DFT results

- amorphous Ga-Zn oxide (Ga:Zn = 1:1), O atom (bonded to 1 Ga and 3 Zn; 2.52 Å from the defect) at an O vacancy holding one H (charge +1; as H on metal; the missing O was bonded to 2 Ga and 2 Zn; nearest metals Ga at 1.8 Å, Ga at 2.1 Å, Zn at 2.4 Å, Zn at 2.4 Å and Zn at 3.5 Å): DFT-r2SCAN (remark: such values missed their lab check; a learned potential made the glass) ¹⁷O quadrupole coupling C_Q (eQV_zz/h) -3.56 MHz, quadrupolar asymmetry 0.71
- the aqueous cleavage of the Si-H bond of Si(SiH3)3-H (a cluster model of silicon) by water, 6 further explicit waters, in pure water, direct path with no adduct: PBE0-D3(BJ)/SMD//B3LYP-D4 (remark: this method missed its lab check; the change with temperature is unreliable) log10(k_Eyring/s⁻¹) per bond at 80 °C in pure water -8.4, log10(k_Eyring/s⁻¹) per bond at 160 °C in pure water -6.1
- wurtzite AlN (P63mc), Sb incorporated on the N sublattice (SbN), overall spin moment 0 μB when the defect charge is 0, 1 μB when it is -1: HSE06 + one-dimensional multiphonon theory (remark: from an extrapolated curve; such values missed their lab check badly, and real capture can be far faster) direct multiphonon electron capture cross-section at 300 K, charge state 0 2.7e-18 cm², direct multiphonon electron capture cross-section at 150 K, charge state 0 7.3e-21 cm², direct multiphonon electron capture cross-section at 450 K, charge state 0 3.8e-17 cm², direct multiphonon electron capture coefficient at 300 K for the defect in charge state 0 5.8e-11 cm³/s, Ea of the electron capture cross section around 300 K, defect initially in charge state 0 0.19 eV
- polar Pca2₁ phase of ZrO2 with 3.12 cat.% Ge and 3.12 cat.% Sn, 0 GPa, Zr30GeSnO64 quasirandom supercell, single configuration, single domain, 1-axis on the long axis, 3-axis on the polarization vector as defined from cubic fluorite: r2SCAN+rVV10 frozen-ion piezoelectric constant e33 0.62 C m⁻², e33^int -2.62 C m⁻², clamped-ion elastic constant C33 428 GPa
- CH3O* on Al3Ta(110) (Al-terminated) with 10.8 O per nm² pre-adsorbed, 1.4 nm² surface supercell: RPBE//rev-vdW-DF2 (remark: the same calculation in rev-vdW-DF2 missed its lab check on clean surfaces; the surface itself rearranges; the layer rearranges into a lower form than its reference; the layer has a lower arrangement that the search missed) ΔE_form with CH4, H2O and H2 gases as the energy reference -0.84 eV, ΔΔE_ads vs. clean surface (positive = weaker binding) -1.04 eV
- pristine Ru(0001), band of the torsion of CH3 bonded to three Ru (mixed with the rock of CH3 bonded to three Ru; one mode per cell) at the reacting site after the step SiMe3* → SiMe2* + Me* (earlier: SiMe3(NMe2) dissociates at its bond to NMe2), 1.0 nm² supercell: r2SCAN+rVV10 (remark: the product may have lower forms) fraction of the band's vibrational character from the assigned motion 64 %
- aqueous conversion of [Fe(C2H7NO)(OH)(H2O)2]⁺ (distorted trigonal bipyramidal, quintet, ligand bound by 1 alcohol OH and 1 amine N, protonated at coordinated alcohol O) to [Fe(C2H7NO)(OH)(H2O)3]⁺ (trigonal bipyramidal, quintet, ligand bound by 1 amine N, protonated at alcohol O), balanced by liquid water; ligand, in any protonation state: ethanolamine: PBE0-D3(BJ)/SMD//B3LYP-D4 with no outer waters (remark: not checked against measurements) standard free energy change ΔG° at 25 °C 10.7 kJ/mol
- zincblende InP (F-43m), Be-Si pair (BeIn–SiIn), charge 0, Cs symmetry, local vibrational mode: the 10th highest of 12 found about its light atoms, in a phonon gap: DFT-r2SCAN (remark: further local modes may be missing; the cell may be too small) fraction of the mode's kinetic energy on a P atom 2.24 Å from the defect's Be atom 0.29, fraction of the mode's kinetic energy on a P atom 2.31 Å from the defect's Be atom 0.24, fractional contribution of the defect's beryllium atom to the kinetic energy of the mode 0.11, fraction of the mode's kinetic energy on a P atom 2.33 Å from the defect's Si atom 0.10
- pristine Au(111) surface, etch step CH3F(g) → CH3 (on 1 Au) + F (on 2 Au) (CH3F breaking its C-F bond), surface unit cell of 1.16 nm²: r2SCAN+rVV10 (remark: not checked against measurements; a structure isn't fully relaxed) activation barrier relative to the adsorbed state 2.09 eV, energy of the TS referenced to the separated reactants 1.84 eV, reverse barrier 1.36 eV, maximum energy climb along the reaction path, from any state to a later one 2.09 eV
- diamond cubic Si (Fd-3m), Au-Te pair (AuSi–TeSi), charge 0, spin 1/2, about Cs symmetry, nucleus: Si with 4 Si at 2.32 to 2.36 Å, 3.84 Å from the atom with the most spin, mean of 2 alike: r2SCAN on HSE06 geometries net spin within the atom's Voronoi cell 0.020 electrons
- amorphous In-Ga-Zn oxide (In:Ga:Zn = 2:1:3), In atom (bonded to 5 O at 2.06 to 2.37 Å), defect-free, quenched sample 3: LAK on r2SCAN geometries (remark: such values missed their lab check, which had only other elements; a learned potential made the glass) ¹¹⁵In quadrupolar coupling constant C_Q 193 MHz
- GeH4 on bare tetragonal rutile TiO2(110), molecularly adsorbed at 0.87 per nm²: HSE06-D3//r2SCAN+rVV10 (remark: not checked against measurements; depends on the slab's thickness; at best metastable, as a reacted form is lower in r2SCAN+rVV10) adsorption energy, negative when adsorption is favourable -0.58 eV
- reaction MoCp2Cl2* → Mo(cyclo[CCHCHCHCH])CpCl2* + H* on Mo(110) precovered with 9.1 NH per nm², 1.75 nm² surface supercell: optB88-vdW//rev-vdW-DF2 (remark: the same calculation in rev-vdW-DF2 missed its lab check on clean surfaces' barriers; the layer has a lower arrangement that the search missed; the layer rearranges into a higher form than its reference, and a lower one may exist; the barrier may be too low, as DFT didn't follow the whole path; any barrier to entering the layer is left out) saddle-point energy with respect to the gaseous reactant -0.99 eV
- hydroxylated β-Ga2O3(010), with 5.8 terminal OH and 5.8 bridging OH per nm², Cl atom (in Cl3Ti; bonded to Ti; one of 2 alike) of the adsorbed product of the step O-H* + TiCl4 → O-TiCl3* + HCl, coverage 0.73 per nm²: PBEsol ΔSCF on r2SCAN+rVV10 geometries (remark: its lab check passed, but had no case like this; the product may have lower forms) Cl 2p3/2 binding energy (referenced to the vacuum level of the adsorbate-free surface, calibrated to one measured line) 203.54 eV
- hexagonal La2O3, Sr-Y pair (SrLa–YLa), defect charge 0, electron spin 1/2, point symmetry ~C1: PBEsol on HSE06 geometries (remark: a lower, rearranged state exists) total net spin on lanthanum atoms 0.01 electrons, total net spin on oxygen atoms 1.01 electrons, total net spin on strontium atoms 0.00 electrons, total net spin on yttrium atoms -0.01 electrons
- amorphous mixed oxide of indium, gallium and zinc in the atomic proportions 3:2:1, O atom (bonded to 1 In, 2 Ga and 1 Zn at 1.93 to 2.38 Å), pristine, quenched model 4: LAK on r2SCAN geometries (remark: such values missed their lab check; a learned potential made the glass) ¹⁷O quadrupole coupling C_Q (eQV_zz/h) -1.12 MHz
- ALD surface step H2O* + F* → HF* + OH* on Ir(211) with 12.8 nm⁻² of preadsorbed F, 1.09 nm² surface supercell: RPBE//rev-vdW-DF2 (remark: the layer rearranges into a higher form than its reference, and a lower one may exist; an adsorbed state may be short-lived; the top lies below the separated reactants or products) Ea of the reverse step, with the products adsorbed apart as the reference -0.40 eV
- amorphous InGaZnO4, reaction In-O + HCl → In-Cl + H-O of one molecule with one In-O bond, at one 2.09 Å bond picked as typical, with the attacked In bonded to 5 O, and the leaving O to 1 Ga, 1 Zn and 1 In at angles of 102° and 137° to the bond, in the product: r2SCAN+rVV10 (remark: a learned potential made the glass; other bonds change too; the molecule falls apart with no barrier; the attacked bond doesn't fully break) net Bader charge of the indium atom under attack 1.89 e, q_Bader(leaving O) -1.32 e, Bader charge q of the Cl from the incoming molecule -0.66 e, Bader charge of the transferred hydrogen 0.64 e
- a single W adatom on Ta(110) with Sb in a quarter of its top layer: r2SCAN+rVV10 (remark: this method missed its lab check on metal adatoms; the added element's arrangement is assumed; one such structure, met by chance) adsorption energy of the atom from vacuum, after it has incorporated into or reconstructed the surface -8.591 eV
- amorphous Ga-Zn mixed oxide with a molar Ga-to-Zn ratio of 1:2, O atom (bonded to 4 Zn; 3.32 Å from the defect) at interstitial H (charge -1; as H on metal; nearest metals Zn at 1.6 Å, Zn at 1.8 Å, Ga at 3.2 Å, Ga at 3.4 Å and Zn at 3.5 Å): HSE06 on r2SCAN geometries (remark: such values missed their lab check; a learned potential made the glass; usually not the lowest form at this charge; includes a lasting rearrangement of the glass) ¹⁷O quadrupole coupling C_Q (eQV_zz/h) 1.60 MHz
- the reaction CH3OH* → CH3O* + H* on Rh(211) precovered with 1.7 acac per nm², 1.78 nm² cell, acac: acetylacetonate: optB88-vdW//rev-vdW-DF2 (remark: the same calculation in rev-vdW-DF2 missed its lab check on clean surfaces' barriers; the barrier may be too high, as the path starts above the reactants' lowest state; the clean surface's cell may differ in width) coverage-induced shift of the transition-state energy from its clean-surface value, both relative to the gas phase 0.04 eV
- CH2OH_ad → CH2_ad + OH_ad on ZrSi2(021) (Si-term., c < a < b): rev-vdW-DF2 (remark: not checked against measurements) ΔE_rxn (species adsorbed separately) -1.25 eV
- amorphous mixed oxide of indium, gallium and zinc in the atomic proportions 2:1:2, Zn atom (neighbours O at 1.88, 1.92, 2.00 and 2.06 Å; nearest metal Zn at 3.00 Å; 3.07 Å from the defect) at interstitial H (charge +1; as a hydroxyl; nearest metals Zn at 2.3 Å, Ga at 2.5 Å, Zn at 2.5 Å, In at 2.7 Å and Ga at 2.9 Å): LAK on r2SCAN geometries (remark: such values missed their lab check; a learned potential made the glass) ⁶⁷Zn NQCC (C_Q) -24.8 MHz, quadrupolar asymmetry 0.71
- Ta2N (P-31m), Br migration by the interstitial mechanism, at the highest saddle for diffusion within the (001) plane, Br next to 6 Ta and 4 N: DFT-r2SCAN lower Br vibrational frequency ħω normal to the jump path in a rigid host lattice 34 meV, higher Br vibrational frequency ħω normal to the jump path in a rigid host lattice 39 meV
- rhombohedral perovskite LaAlO3, Hf-vacancy pair (HfAl–VAl), lowest-energy configuration for each charge state: DFT-HSE06 (remark: rough, as the host's stress is far from linear; not checked against measurements) lowest of the three principal elastic dipole components, charge -2, Fermi level pinned to the VBM (positive = lattice dilation) 28.8 eV, intermediate principal double-force moment of the defect (elastic dipole, positive = expansive), charge -2, Fermi level at the top of the valence band 29.9 eV, largest elastic dipole eigenvalue at charge -2, Fermi energy at the valence-band maximum (positive if the lattice expands) 31.6 eV
- amorphous In-Ga-Zn oxide (In:Ga:Zn = 1:1:2), O atom (of those within 4 Å) whose 1s level changes most at an O vacancy (charge +2): LAK with a full core hole on r2SCAN geometries (remark: such values missed their lab check; a learned potential made the glass; some sites aren't minima in HSE06; most sites include a lasting rearrangement of the glass) 1σ spread of the O K-edge absorption centroid over 35 sites 0.24 eV, E_centroid (O K-edge XAS, 528–548 eV, 1 eV broadening, calibrated to expt. ZnO peak, avg. of the 3 sites bonded to 1 Ga + 2 Zn) 538.59 eV, E_centroid (O K-edge XAS, 528–548 eV, 1 eV broadening, calibrated to expt. ZnO peak, avg. of the 5 sites bonded to 1 Ga + 3 Zn) 538.45 eV, E_centroid (O K-edge XAS, 528–548 eV, 1 eV broadening, calibrated to expt. ZnO peak, avg. of the 3 sites bonded to 2 In + 2 Zn) 538.17 eV, site-averaged O K-edge XANES centroid for O coordinated by 1 In + 1 Ga + 1 Zn (3 sites, range 528–548 eV, broadening 1 eV, aligned to the experimental ZnO peak) 538.46 eV, site-averaged O K-edge XANES centroid for O coordinated by 1 In + 1 Ga + 2 Zn (5 sites, range 528–548 eV, broadening 1 eV, aligned to the experimental ZnO peak) 538.45 eV
- gaseous Cu(NH2NH)(dmap), dmap: 1-dimethylamino-2-propoxide: ωB97M-V//ωB97X-D3(BJ) ground-state spin degeneracy 2S+1 2
- alpha-quartz GeO2 (P3121), Mg incorporated on the Ge sublattice (MgGe), lowest-energy configuration for each charge state: DD-r2SCAN (remark: a doubtful state; not checked against measurements) P_min (q = 0), lowest principal value of the elastic dipole tensor Pij (P > 0 for expansion) -11.2 eV, second-largest principal component of the elastic dipole tensor for charge state 0 (positive if the defect expands the lattice) -3.0 eV, maximum eigenvalue of the elastic dipole tensor Pij for q = 0 (positive = expansive) 12.0 eV
- Ge(111), with one Cl on each top Ge atom, after adsorbing 0.8 O per nm², 1.25 nm² cell: r2SCAN+rVV10 (remark: a rebuilt layer, which a real surface needn't reach) no. of broken back bonds (whole cell) 1
- unsaturated Ga bond with As_2O back-bonds near the interface of Al2O3 on cation-terminated In0.5Ga0.5As(001), 0.5 Å into the In0.5Ga0.5As from interface 1, the upper cation-terminated (001) face of In0.5Ga0.5As against Al2O3, total charge 0, reaction: among the atoms of Ga-H + HCl, a step that breaks Cl-H and forms In-Cl, Al-O and H-H: DFT-r2SCAN (remark: one path at one site in one model; the H2 is bound to the site; the start is hardly a minimum; the products have a lower arrangement; not checked against measurements) reaction energy ΔEr (EFS − EIS) -0.04 eV
- (110) surface of AlAs, otherwise clean, reaction Cl* + H* → HCl(g) (recombinative desorption) at two top atoms that face each other across a trough (Al-Cl and As-H), 1.36 nm² surface cell: r2SCAN+rVV10 (remark: this method missed its lab check on barriers; no saddle was found) activation energy 1.53 eV
- amorphous In-Zn mixed oxide with a molar In-to-Zn ratio of 1:2, In atom (neighbours O at 2.05, 2.05, 2.14, 2.19 and 2.35 Å; nearest metal Zn at 2.84 Å; 4.97 Å from the defect) at an O vacancy with one H 3.9 Å away (charge 0; as H on metal; the missing O was bonded to 1 In and 3 Zn; the metals nearest to the vacant site are In at 1.9 Å, Zn at 1.9 Å, In at 2.4 Å, In at 2.6 Å and Zn at 3.2 Å): LAK on r2SCAN geometries (remark: a learned potential made the glass; it may ionize in a larger cell; this form is never the stable one in HSE06) l = 0 component of the spin population in the atom's PAW augmentation sphere 0.001 electrons, p-electron spin moment of the atom within its PAW sphere 0.001 electrons, atomic d spin population ρd within the PAW radius 0.000 electrons